Cd on In's site next to Cd on In's site in zinc-blende InP [F-43m] (charge -1, spin 1/2, about C2v symmetry) was studied in PBEsol on HSE06 geometries (remark: probably depends on the cell's size), where its total spin population on the Cd atoms equals 0.05 electrons, its total spin population on the In atoms equals 0.06 electrons and its total spin population on the P atoms equals 0.90 electrons.